Simulation summary

At the HSE06 level, CuAl in Pm-3m (remark: without LO-TO splitting) shows a top zone-centre optical mode of 242 1/cm.
At the r2SCAN level, Mn₈B₃C in P422 (remark: without LO-TO splitting) shows a top zone-centre optical mode of 634 1/cm.
According to PBEsol, ordered Sr₀.₅Ca₀.₅O in Pnma (remark: without LO-TO splitting) has a top zone-centre optical mode of 564 1/cm.
At the PET-MAD-S 1.6+D3(BJ) (machine-learned potential) level, zinc iodide (ZnI₂) in P3̄m1 (on the lattice of ZnAt2) (remark: without LO-TO splitting) shows a top zone-centre optical mode of 162 1/cm.
At the MACE-MPA-0 (machine-learned potential) level, HfTiN₂O in I4mm (remark: without LO-TO splitting) shows a top zone-centre optical mode of 653 1/cm.
According to rVV10, Sr₂H₄SeS₃ in Cm (-3% uniaxial strain along [001]) (remark: without LO-TO splitting) has a top zone-centre optical mode of 2576 1/cm.
At the LDA level, TiSTe in P3̄m1 (-4.5% biaxial strain in the (0001) plane, other dimensions held) (remark: without LO-TO splitting) shows a top zone-centre optical mode of 415 1/cm.
According to PBEsol, the Sr-Cu-Ni-Zn compound SrCuNiZn₂ in Cmcm (remark: without LO-TO splitting) has a top zone-centre optical mode of 221 1/cm.
According to PBEsol, the Ni-Cu compound Ni₄Cu₃ in R3 (on the lattice of Pt4Cu3) (remark: without LO-TO splitting) has a top zone-centre optical mode of 160 1/cm.
According to vdW-DF2, Cu3Au-type Pt₃Cd (remark: without LO-TO splitting) has a top zone-centre optical mode of 158 1/cm.
At the MACE-MPA-0+D3(BJ) (machine-learned potential) level, ordered In₀.₈Al₀.₂As in I4̄m2 (remark: without LO-TO splitting) shows a top zone-centre optical mode of 332 1/cm.
According to PET-MAD-S 1.6 (machine-learned potential), Cd2MgSeTe2 in Cm (remark: without LO-TO splitting) has a top zone-centre optical mode of 276 1/cm.
According to PET-MAD-S 1.6 (machine-learned potential), radium yttrium molybdenum oxide (Ra₂YMoO₆) in Fm3̄m (+1.5% biaxial strain in the (001) plane) (remark: without LO-TO splitting) has a top zone-centre optical mode of 651 1/cm.
According to HSE06, TiCu3 in Fm-3m (remark: without LO-TO splitting) has a top zone-centre optical mode of 267 1/cm.
According to HISS, Mg2Pb3S3Se2 in R-3m (remark: without LO-TO splitting) has a top zone-centre optical mode of 313 1/cm.
At the PBEsol level, the Y-Ag-Ga compound Y₂AgGa in Amm2 (remark: without LO-TO splitting) shows a top zone-centre optical mode of 187 1/cm.